Simulation summary

When triclinic TeSe<sub>5</sub> [P1] is calculated with LDA, the ΔE<sub>mix</sub> vs. P3121 Te and P3121 Se is -3.121 meV/atom.

We ran r2SCAN+rVV10+SOC on TeSe [P2] (remark: doubtful: it includes the strain energy of another functional's geometry) and found that its ΔE<sub>mix</sub> vs. P3121 Te and P3121 Se is 11.90 meV/atom.

When TeSe11 [C2] is calculated with LDA (remark: doubtful: it includes the strain energy of another functional's geometry), the ΔE<sub>mix</sub> vs. P3121 Te and P3121 Se is 0.411 meV/atom.